HSE06 at r2SCAN's lattice predicts that Cl on Te's site next to In on Cd's site in zinc-blende CdTe (space group F-43m) (charge 0, C3v symmetry) has an average distance between the defect Cl and its 3 neighbouring Cd atoms in a supercell of 64 lattice sites sampled at a single k-point of 2.765 Å.